## BaPtSi3 (I4mm)
WC results
cell volume per atom: 19.4 Å^3/atom

## Mg1 Ni2 O3 (Immm, #71)
hybrid DFT (HSE06) results
maximum spin magnetic moment on a single atom: 1.727 Bohr magnetons

## TiNb3CN3 (P3m1), +1.6% biaxial strain in the (0001) plane, other dimensions held
OFR2 results
density of states N(E) averaged over approximately EF ± 0.2 eV: 0.454 states/eV per atom
strain energy Es: 9.401 meV/atom
direction-averaged in-plane stress σip (positive for tension): 8.903 GPa

## Ge1 O4 Ti1 (Cmmm, #65)
GW (G0W0@PBE) results
calculated lowest direct bandgap: 2.842 eV

## Mg4HgPbSe4Te2 (Cm), +3% biaxial strain in the (010) plane
DFT (r2SCAN) results
calculated electronic band gap: 1.26 eV

## TaNb2MoS8 (P-6m2)
rev-vdW-DF2 results
density of states N(E) averaged over approximately EF ± 0.4 eV: 0.536 states/eV per atom

## Co1 Ga5 U1 (P4/mmm, #123), uniaxial strain ∥ [001]: +3%
DFT (PBEsol) results
calculated electronic band gap: 0.00 eV
experiment: unstrained Co1 Ga5 U1 (P4/mmm): band gap 0 eV (a metal, no gap)

## elpasolite Cs₂NaYbCl₆, -1.2% isotropic strain within the (001) plane
DFT (PBEsol) results
cell volume per atom: 29.0 Å^3/atom

## mercury(II) cyanamide (P2₁/c, #14)
DD-r²SCANH results
threshold energy for strong absorption (10 per micrometer): 4.662 eV
reflectance (589 nm): 12.64 %
real refractive index (589 nm): 2.103
k at 589 nm: 0.000
real refractive index (193 nm): 2.142
k at 193 nm: 1.048

## Ni4 U1 Zn1 (F4̄3m, #216), +2.4% isotropic strain within the (001) plane
r²SCAN-L results
density of states N(E) averaged over approximately EF ± 0.2 eV: 1.161 states/eV per atom
strain energy Es: 10.19 meV/atom
direction-averaged in-plane stress σip (positive for tension): 4.781 GPa

## Co1 Hf1 Mn1 Sn1 (F4̄3m, #216)
DFT (LDA) results
density of states N(E) averaged over approximately EF ± 0.2 eV: 0.283 states/eV per atom
mean Fermi speed: 1.654 10⁵ m/s

## As1 Cd1 Ge2 P3 Sn1 (P1, #1)
MACE-MPA-0 (machine-learned potential) results
lowest ω_opt(Γ) (< 0 if imaginary): 52.77 cm^-1